crystal & system & method & remark & distance from Hf to its nearest bonded O neighbour [Å] & distance from Hf to its farthest bonded O neighbor [Å] & length of the Hf-O bond to the adsorbed species [Å] \\
\hline
hydroxylated m-HfO$_{2}$($\bar{1}$11) slab with 2.3 singly coordinated and 2.3 bridge-bonded OH groups per nm² of surface & surface Hf atom (bonded to 6 O, and to O of the adsorbate; 1.8 Å below the adsorbate-free surface's top heavy atom; one of 2 alike) beside reacted CO2 (turned into CHO3 (with OH from the slab, on Hf)), 0.76 nm⁻² coverage & r2SCAN+rVV10 & other products may be lower & 2.07 & 2.27 & 2.19 \\